According to SevenNet-l3i5 (machine-learned potential), tetragonal Co4AgCu3 (I4/mmm, no. 139) (+1.6% uniaxial strain along [001]) has a total energy per atom referenced to zero strain of 1.312 meV per atom and a uniaxial stress σ (positive in tension) of 2.169 GPa.